At the rMS-RPBEl level, neutral H at an interstitial site (H_{i}) in CoPtNi6 [#187] (24-atom simulation cell) shows a density of electronic states g(E) within roughly 0.4 eV on either side of the Fermi level of 1.244 states/eV per atom, a spin polarization around the Fermi energy of -67.66 %, a total magnetization of the cell of 18.51 Bohr magnetons and a max. atomic spin moment ms of 2.010 Bohr magnetons.